Simulation summary

When Mn$_4$As$_3$P (Pmm2, No. 25) is calculated with r2SCAN meta-GGA, the net spin moment is 1.8 Bohr magnetons per atom.
When GaTiSe$_3$ (P2$_1$/m, No. 11) is calculated with r2SCAN+rVV10, the net spin moment is 0.0 Bohr magnetons per atom.
We ran r2SCAN+rVV10 on CeAs (Fm-3m) and found that its net spin moment is 0.5 Bohr magnetons per atom.
We ran r2SCAN meta-GGA on EuPtSb (Pnma, No. 62) and found that its net spin moment is 0.0 Bohr magnetons per atom.